Calculations on Zr dissolved in NNb₂ (P-31m) (rich limits set by the pure elements or spontaneous vacancies, ignoring other compounds) with DFT-r2SCAN (remark: this method missed its lab check) yield an activation energy for Nb-vacancy-mediated diffusion at equilibrium under Nb-rich conditions, referenced to the most stable site of 6.03 eV and a Q (V_Nb mechanism, equilibrium, N-rich, from the most stable site) of 4.46 eV.
Calculations on Y dissolved in NbSi₂ (P6₂22) (rich limits set by the pure elements or spontaneous vacancies, ignoring other compounds) with RPBE on r²SCAN geometries (remark: the same calculation in r2SCAN missed its lab check; this route is in doubt) yield an activation energy for Nb-vacancy-mediated diffusion at equilibrium under Nb-rich conditions, referenced to the most stable site of 7.86 eV and a Q (V_Nb mechanism, equilibrium, Si-rich, from the most stable site) of 6.28 eV.
Calculations on Au dissolved in CNb (Fm-3m) (rich limits set by the pure elements or spontaneous vacancies, ignoring other compounds) with DFT-r2SCAN (remark: this method missed its lab check; this route is in doubt) yield an activation energy for Nb-vacancy-mediated diffusion at equilibrium under Nb-rich conditions, referenced to the most stable site of 6.63 eV, a Q (V_C mechanism, equilibrium, Nb-rich, from the most stable site) of 3.38 eV, a Q (V_Nb mechanism, equilibrium, C-rich, from the most stable site) of 6.44 eV and an activation energy for C-vacancy-mediated diffusion at equilibrium under C-rich conditions, referenced to the most stable site of 3.44 eV.